PBEsol on HSE06 geometries run on monoclinic ZrO2 (space group P21/c), Ti on Zr's site, charge -1, spin 1/2, about C1 symmetry finished: total spin-up minus spin-down population of the O atoms = 0.11 electrons, total spin-up minus spin-down population of the Ti atoms = 0.79 electrons, total spin-up minus spin-down population of the Zr atoms = 0.10 electrons